{"compound": "Si(100)-(2×1) with Cl-saturated dimers (1 Cl on each dimer Si)", "system": "one impact of a neutral 25 eV Ar atom, incident along the normal, on a line that passes 0.51 Å from Cl 1.9 Å above the top and 0.27 Å from Si at the top, slab at 0 K, at the moment of the greatest force on the projectile", "method": "RPBE on r²SCAN geometries", "remark": "not checked against measurements; one trajectory, not a mean", "E_pot relative to the resting slab plus the isolated projectile [eV]": 12.30}
{"compound": "W(100) without adsorbates", "system": "one impact of a neutral 15 eV He atom, incident along the normal, on a line that passes 0.93 Å from W at the top and 1.44 Å from W 1.5 Å below the top, slab at 0 K, at the moment of the greatest force on the projectile", "method": "PBEsol on r²SCAN geometries", "remark": "not checked against measurements; one trajectory, not a mean", "E_pot relative to the resting slab plus the isolated projectile [eV]": 10.18}
{"compound": "Pt(111) without adsorbates", "system": "one impact of a neutral 4 eV Xe atom, incident at 45° from the normal, on a line that passes 1.84 Å from Pt at the top and 1.91 Å from Pt at the top, slab at 0 K, at the moment of the greatest force on the projectile", "method": "PBEsol on r²SCAN geometries", "remark": "not checked against measurements; one trajectory, not a mean", "E_pot relative to the resting slab plus the isolated projectile [eV]": 0.96}